r2SCAN run on Rb2KInF6 (Fm-3m) finished: net spin moment = 0.00 μB per atom
r2SCAN run on Ag2PbGeS4 (Ama2), (001) face finished: surface formation energy = 0.35 J/m^2
r2SCAN run on Fe2Ni9Cu (P4/mmm) finished: shear modulus μ = 99 GPa, E-modulus = 256 GPa
PBEsol run on ZrTi2H4 (Fd-3m) finished: ρ = 4.84 g cm⁻³, energy relative to the most stable decomposition products = -22 meV/atom, N(E_F) = 0.09 per eV per atom
r2SCAN+U run on Sr3Cr2O6 (I4/mmm) finished: heat of formation = -2.76 eV/atom
r2SCAN run on Ti4Cu2O (Fd-3m), no spin finished: ρ = 6.02 g cm⁻³, cohesive energy E_c = 5.15 eV/atom, N(E_F) = 0.991 per eV per atom
r2SCAN run on MgNiSnO4 (Imma) finished: ρ = 5.51 g cm⁻³, energy relative to the most stable decomposition products = 18 meV/atom, cohesive energy E_c = 4.97 eV/atom
HSE06 with spin-orbit coupling run on sulvanite-type Cu3TaSe4 finished: difference between the direct and fundamental band gaps (HSE06+SOC) = 0.58 eV, HSE06 energy gap without minus with spin-orbit interaction = 0.05 eV
r2SCAN+U run on NaCu3F7 (C2/c) finished: bulk modulus B_0 = 73 GPa
r2SCAN run on Ni5Pd12Zn (Cmmm) (remark: the magnetic order is undecided) finished: maximum on-site magnetic moment = 1.13 Bohr magnetons, saturation magnetization = 0.37 T, magnitude of the spin polarization at the Fermi level = 62 %
r2SCAN run on BaRhSn (P21/c) finished: ρ = 6.77 g cm⁻³, energy relative to the most stable decomposition products = -27 meV/atom, cohesive energy E_c = 4.23 eV/atom, N(E_F) = 0.51 per eV per atom
the RPA on the spins' coupling (on r2SCAN+U's orbitals) run on MgMnTe2 (I-42d) finished: E_AFM − E_FM (RPA) = -25 meV per magnetic atom, single-anion-mediated magnetic coupling from the RPA = -6.1 meV